First-principles data

crystal, case, theory, remark, result
(101)-oriented alpha-cristobalite SiO2 with 4.9 Q3 Si-OH surface sites per nm², "band of the Hf-C stretch of CH3 bonded to Hf (mixed with the torsion of OH bonded to Si; one mode per cell) at the reacting site after the step O-H* + Hf(MeCp)2Me(OMe) → O-Hf(MeCp)2Me* + MeOH, simulation cell of 1.6 nm²", r2SCAN+rVV10, the product may have lower forms, average bond length for the stretching mode 2.261 angstrom; Cartesian force constant of the bonded pair projected onto the bond axis 8.2 eV/Å²; proportion of the band due to the named motion 61 %
β-phase Si3N4 (0001) surface with areal densities of 6.0 NH2/nm² and 6.0 NH/nm², "band of the Si-N stretch of NH2 bonded to Si (mixed with the motion of the slab's own bonds; 4 modes per cell) at the reacting site before the step N-H* + SiMe3(NMe2) → N-SiMe2(NMe2)* + CH4, simulation cell of 1.5 nm²", GGA-PBEsol, -, average bond length for the stretching mode 1.732 angstrom
adsorbate-free Si(100) with tilted dimers in a p(2×2) arrangement, "band of the Si-N stretch of N bonded to two C and Si (mixed with the symmetric N-C stretch of CH3 bonded to N; one mode per cell) at the reacting site after the step SiMe3(NMe2) → SiMe3* + NMe2*, simulation cell of 1.2 nm²", GGA-PBEsol, the product may have lower forms, average bond length for the stretching mode 1.739 angstrom
Mo(110) with no preadsorbed species, "band of the Al-C stretch of CH3 bonded to Al (one mode per cell) at the reacting site after the step AlHMe2 → AlMe2* + H*, simulation cell of 1.1 nm²", rev-vdW-DF2, the product may have lower forms, average bond length for the stretching mode 1.967 angstrom
amorphous InGaZnO4 with a surface OH density of 6.9 nm⁻², "band of the Si-N stretch of NH bonded to C and Si (mixed with the rock of SiH2 bonded to N and O; one mode per cell) at the reacting site before the step O-H* + O-SiH2(NHtBu)* → (O)2SiH2* + tBuNH2 (earlier: SiH2(NHtBu)2 binds at O-H and loses NHtBu as tBuNH2), simulation cell of 1.2 nm²", rev-vdW-DF2, "one small patch, and a learned potential made the glass", average bond length for the stretching mode 1.758 angstrom
W(110) with no preadsorbed species, "band of the W-O stretch of O bonded to C and W (mixed with the symmetric W-C stretch of C bonded to Mo, O and three W; 2 modes per cell) at the reacting site after the step Mo(CO)6 → Mo(CO)5* + CO*, simulation cell of 1.1 nm²", GGA-PBEsol, the product may have lower forms, average bond length for the stretching mode 2.054 angstrom